Computed values

With GGA-PBEsol, we obtain for cubic Te3MoO12 (Im-3m) (remark: doubtful) a direction-averaged hole mass mh (harmonic mean) of 1.238 m₀.